Calculations on the reaction MoO2Cl2 → MoO2Cl* + Cl* at a full inhibitor layer of ethanol (bound by EtOH → C2H5O* + ½ H2; 5.7 per nm²) on clean (0001) surface of ruthenium (1.57 nm² cell) with r²SCAN+rVV10 (remark: not checked against measurements; the inhibitors move aside, over an unknown barrier) yield an adsorbed-product state energy with respect to the isolated reactants of -2.28 eV.

With RPBE//rev-vdW-DF2, we obtain for the reaction CH3C(O)CC(CH)O* → CH2C(O)CC(CH)O* + H* on Mo(110) (remark: not checked against measurements) a reaction energy with each species adsorbed separately of 0.18 eV.